PBE+D3(BJ) run on YTaBr2Cl6 (P1) finished: energy of mixing from YTaCl8 and YTaBr8 in the P2 structure = 1.599 meV/atom